DFT results

When ordered Ba₁.₅Sr₀.₅PbS₄ in #5 is calculated with r²SCAN, the frequency of the lowest Γ-point optical mode (negative values denote imaginary frequencies) is 48.50 1/cm, the average high-frequency dielectric constant is 5.479 and the polarization-averaged long-wavelength refractive index is 2.341.